Within ωB97X-D3(BJ), the reactant complex of the gas-phase abstraction RhCl3 + GeH3 → RhCl2 + GeH3Cl (doublet) is found to have a d(Rh–Ge) of the additional bond between the reactants of 2.40 angstrom, a Mayer bond order of the additional Rh–Ge bond between the two reactants of 0.74, a Hirshfeld fragment charge (first reactant) of -0.13 e and a sum of atomic spin populations over the first reactant of 1.03.